According to DD-RSH-CAM with spin-orbit coupling, Sr2PCl [R-3m] has a calculated electronic band gap of 2.73 eV.